First-principles data

With r2SCAN, we obtain for Al3Ga4N7 in Imm2 a volume of 11.0 Å³ per atom.